First-principles data

β-silicon nitride, started as P63
functional: PBE+D3(BJ)
energy difference ΔE with respect to the P63/m phase: 0.00 meV per atom

chalcopyrite ZnGeP2 (I-42d)
functional: AM05
theoretical Eg^dir: 1.442 eV
measured: smallest direct gap 2.34 eV (300 K, reflectance spectra)